Computed values

amorphous SiO2 with 4.1 OH per nm², bis(cyclopentadienyl)ruthenium adsorbed on a full inhibitor layer of (dimethylamino)trimethylsilane (bound by SiMe3(NMe2) + H* → SiC3H9* + C2H7N; 2.8 per nm²), 1.45 nm² cell | transition-state theory on rev-vdW-DF2//r2SCAN+rVV10 (remark: not checked against measurements; one patch of a glass that a learned potential made; the slab has a lower form; with estimated vibrations) | log10[k_des,mol (s⁻¹)] at 150 °C: 12.3
clean (110) surface of molybdenum, bis(tert-butylimido)bis(dimethylamido)molybdenum adsorbed on a full inhibitor layer of ethanol (bound by EtOH → C2H5O* + ½ H2; 5.9 per nm²), 1.54 nm² periodic slab model | transition-state theory on r2SCAN+rVV10 (remark: not checked against measurements; with estimated vibrations) | log10[k_des,mol (s⁻¹)] at 150 °C: 11.9
clean (0001) surface of ruthenium, HfCl4 adsorbed on a full inhibitor layer of (dimethylamino)trimethylsilane (bound by SiMe3(NMe2) → SiC5H14N* + ½ H2; 1.9 per nm²), 1.57 nm² periodic slab model | transition-state theory on r2SCAN+rVV10 (remark: not checked against measurements; it binds more strongly between the inhibitors; rates may be too high at low temperature; with estimated vibrations) | log10[k_des,mol (s⁻¹)] at 150 °C: 12.5
SiC (4H polytype, (0001) surface, one OH bound to each top Si), MoF6 adsorbed, 0.98 nm² periodic slab model | transition-state theory on rev-vdW-DF2//r2SCAN+rVV10 (remark: not checked against measurements; an electron probably moves on adsorption; on the hexagonally stacked one of this polytype's two terraces) | log10[k_des,mol (s⁻¹)] at 150 °C: 12.9
bare TiN(100), tricarbonyl(trimethylenemethane)ruthenium adsorbed on a full inhibitor layer of HCOOH (bound by HCOOH → CHO2* + ½ H2; 5.6 per nm²), 1.78 nm² cell | transition-state theory on r2SCAN+rVV10 (remark: not checked against measurements; with estimated vibrations) | log10[k_des,mol (s⁻¹)] at 150 °C: 12.1
amorphous Si3N4 surface with 4.3 NH2 nm⁻² and 4.3 NH nm⁻², tetrakis(dimethylamido)hafnium adsorbed on a full inhibitor layer of acetylacetone (enol) (bound by Hacac + NH2* → C5H7O2* + NH3; 3.4 per nm²), 1.16 nm² periodic slab model | transition-state theory on optB88-vdW//r2SCAN+rVV10 (remark: not checked against measurements; one patch of a glass that a learned potential made; the slab has a lower form; with estimated vibrations) | log10[k_des,mol (s⁻¹)] at 150 °C: 10.3 | log10[k_des,mol (s⁻¹)] at 250 °C: 12.9
Si(100)-(2×1):H with one H per dimer atom, butanal adsorbed, 1.18 nm² periodic slab model | transition-state theory on optB88-vdW//r2SCAN+rVV10 (remark: not checked against measurements) | log10[k_des,mol (s⁻¹)] at 150 °C: 12.1 | log10[k_des,mol (s⁻¹)] at 250 °C: 12.9
amorphous HfO2 with 6.7 OH per nm², tetrakis(ethylmethylamido)hafnium adsorbed on a full inhibitor layer of aniline (bound by aniline + OH* → C6H6N* + H2O; 4.2 per nm²), 1.19 nm² cell | transition-state theory on ωB97M-V//r2SCAN+rVV10 (remark: not checked against measurements; crowded by its periodic images; one patch of a glass that a learned potential made; with estimated vibrations) | log10[k_des,mol (s⁻¹)] at 150 °C: 10.3 | log10[k_des,mol (s⁻¹)] at 250 °C: 12.3
amorphous Ta2O5 surface with an OH density of 4.7 nm⁻², tricarbonyl(trimethylenemethane)ruthenium adsorbed on a full inhibitor layer of butanethiol (bound by BuSH + OH* → C4H9S* + H2O; 3.1 per nm²), 1.27 nm² periodic slab model | transition-state theory on rev-vdW-DF2//r2SCAN+rVV10 (remark: not checked against measurements; one patch of a glass that a learned potential made; the slab has a lower form; with estimated vibrations) | log10[k_des,mol (s⁻¹)] at 150 °C: 12.3
clean (110) surface of tungsten, HfI4 adsorbed on a full inhibitor layer of acetylacetone (enol) (bound by Hacac → C5H7O2* + ½ H2; 2.7 per nm²), 1.48 nm² periodic slab model | transition-state theory on r2SCAN+rVV10 (remark: not checked against measurements; with estimated vibrations) | log10[k_des,mol (s⁻¹)] at 150 °C: 12.3
amorphous Al2O3 surface with an OH density of 7.2 nm⁻², isopropoxodimethylaluminium adsorbed on a full inhibitor layer of (dimethylamino)trimethylsilane (bound by SiMe3(NMe2) + H* → SiC3H9* + C2H7N; 2.7 per nm²), 1.11 nm² periodic slab model | transition-state theory on rev-vdW-DF2//r2SCAN+rVV10 (remark: not checked against measurements; one patch of a glass that a learned potential made; the slab has a lower form; with estimated vibrations) | log10[k_des,mol (s⁻¹)] at 150 °C: 11.6
bare Cu(111), Si2Cl6 adsorbed on a full inhibitor layer of butanethiol (bound by BuSH → C4H9S* + ½ H2; 6.1 per nm²), less one molecule per cell,, 1.48 nm² cell | transition-state theory on optB88-vdW//r2SCAN+rVV10 (remark: not checked against measurements; with estimated vibrations) | log10[k_des,mol (s⁻¹)] at 250 °C: 10.4 | log10[k_des,mol (s⁻¹)] at 400 °C: 11.9 | log10[k_des,mol (s⁻¹)] at 550 °C: 12.8
Cu2O(100) surface bearing 5.6 bridging OH groups per nm², representing the native oxide of copper, tricarbonyl(trimethylenemethane)ruthenium adsorbed on a full inhibitor layer of bis(dimethylamino)dimethylsilane (bound by SiMe2(NMe2)2 + H* → SiC4H12N* + C2H7N; 1.4 per nm²), less one molecule per cell,, 1.43 nm² periodic slab model | transition-state theory on rev-vdW-DF2//r2SCAN+rVV10 (remark: not checked against measurements; with estimated vibrations) | log10[k_des,mol (s⁻¹)] at 150 °C: 12.1